Simulation summary

crystal; space group; case; functional; remark; result
rhombohedral LaAlO3; R-3c; Ta substituting for Al, 1 in 8; DFT (r2SCAN); doubtful: differences from other cells or methods may come from unequal k-meshes, smearings or other settings; largest spin moment on one atom 0.680 μB
Al2BaS4; P4/nbm; neutral Al_i defect, relative to the pure elements, supercell of 28 atoms; hybrid DFT (HSE06); -; defect formation energy 2.89 eV
HgFr2F2Cl2; I4/mmm; (100)-oriented surface, 9.9 Å slab; HISS; -; electron affinity 2.31 eV
ZnRhHfSc; P4mm; -; DFT (r2SCAN); -; "lattice constant a 3.258 Å; lattice constant c 6.614 Å"
YScRuAg; P4mm; -; DFT (PBEsol); -; bulk modulus 101 GPa
SnPb5S3Se3; P3m1; Sb_S defect (site 1 of 3), 1/9 substitution; DFT (r2SCAN); -; "lattice constant a 4.281 Å; lattice constant c 21.15 Å; mean distance from the doped site to its 6 nearest neighbours 3.074 Å; change in volume per atom 0.968 %"
Sn4ZrS7Se3; P3m1; P_Se defect (site 1 of 3), 1/9 substitution; rVV10; doubtful: the moment doesn't fit the electron count, so bands are partly filled on this k-mesh; "net spin moment of the cell 0.750 μB; largest spin moment on one atom 0.192 μB"
WIrO5; Amm2; neutral W_Ir defect, relative to the pure elements, supercell of 28 atoms; MS0; doubtful: it includes the strain energy of another functional's geometry; defect formation energy -5.26 eV
Ni4Co8Pd3Pt; P3m1; -; DFT (PBEsol); -; energy of formation 0.06 eV per atom
ZnCaAs; C2/m; (010)-oriented surface, 12.6 Å slab; hybrid DFT (HSE06); doubtful: it includes the strain energy of another functional's geometry; surface energy 0.64 J/m²
Zn2Cd3MgS6; -; (10-10) surface slab, film thickness ca. 12 Å, Miller–Bravais indices {11-20} in the hexagonal parent, O substitution at the outermost S positions; hybrid DFT (HSE06); -; computed band gap 3.05 eV
Mo4Zr; I4/m; (100)-oriented surface, 14.3 Å slab; HSEsol; doubtful: it includes the strain energy of another functional's geometry; surface energy 2.95 J/m²
ordered CdAl0.75Ga0.25AsS; R3m; -; DFT (PBEsol); -; energy of formation -0.55 eV per atom
In3Au3Pd2; P31m; Ag_Au defect, 1/9 substitution; hybrid DFT (HSE06); -; density of states within about 0.4 eV of the Fermi level 0.183 states/eV per atom
RuCo2; Immm; -; DFT (r2SCAN); -; "lattice constant a 2.536 Å; lattice constant b 3.536 Å; lattice constant c 7.491 Å; density 10.82 g/cm³; mean distance to the nearest neighbour 2.495 Å; mean distance from Co to its 12 nearest neighbours 2.511 Å"
Ca2Cu4ZnSi3; P-4m2; neutral Cu-on-Si antisite (4-fold site), 30-atom cell; DFT (PBEsol); -; density of states within about 0.4 eV of the Fermi level 0.425 states/eV per atom
SnIr2LaSb; P4/nmm; (100)-oriented surface, 8.8 Å slab; HISS+SOC; -; density of states within about 0.2 eV of the Fermi level 0.367 states/eV per atom
ordered Hf0.25Ti0.75O2; Immm; F_O defect (site 2 of 3), 1/32 substitution; SevenNet-0 (machine-learned potential); -; substitution energy -1.07 eV
Sn2O3; R-3; nanosheet, layer number N = 1; r²SCAN+rVV10; -; computed smallest direct gap 3.614 eV
Ag2CrBr6; R-3; sheet, 1 layer; HSEsol; -; computed band gap 0.00 eV
GaIn5N3PAs2; Cm; -; hybrid DFT (HSE06); -; computed band gap 0.00 eV
FeRuCoNi; Fmmm; -; HISS; -; "density of states within about 0.4 eV of the Fermi level 0.316 states/eV per atom; spin polarisation near the Fermi level -22.69 %; largest spin moment on one atom 3.276 μB"
PH4Br; P4/nmm; neutral H_i defect, relative to the pure elements, supercell of 48 atoms; rVV10; -; defect formation energy 2.39 eV
ordered In0.25Al0.25Ga0.5P0.75Sb0.25; Pm; -; GAM; -; "Vickers hardness (empirical estimate) 6.104 GPa; longitudinal speed of sound in a polycrystal 5.233 km/s; transverse speed of sound in a polycrystal 3.101 km/s; elastic Debye temperature 352.1 K"
ordered AlP0.5As0.25Sb0.25; Amm2; neutral Sb_P defect, simulation box of 48 atoms; DFT (r2SCAN); -; "mean outward shift of the defect site's first shell of neighbours 0.211 Å; largest shift of a host atom 0.220 Å"
Al4Ag6Y; P-6m2; Au_Ag defect (11-fold site), 1/18 substitution; PET-OMAD-S (machine-learned potential); -; substitution energy -0.69 eV
InNb5; P4/mmm; (110)-oriented surface, 4.8 Å slab; r²SCAN+rVV10; -; density of states within about 0.2 eV of the Fermi level 1.347 states/eV per atom
SbGaS2Te; Cc; (010)-oriented surface, 18.6 Å slab; HISS; -; electron affinity 4.20 eV
V2CaO5; P21/m; Ir_Ca defect, 1/4 substitution; BLYP; -; "net spin moment of the cell 1 μB; largest spin moment on one atom 0.946 μB"
GaAl3P2As2; P3m1; neutral As-on-P antisite (next to 4 Al), 32-atom cell, from the pure elements; WC; doubtful: it includes the strain energy of another functional's geometry; defect formation energy 0.31 eV
GeBi4Te7; P-3m1; Ni substituting for Bi (site 2 of 2), 1 in 12; MACE-MPA-0 (machine-learned potential); doubtful: it includes the strain energy of another functional's geometry; substitution energy 1.16 eV
TiSiC2; Pmc21; (010)-oriented surface, 11.9 Å slab; hybrid DFT (HSE06); -; surface energy 2.28 J/m²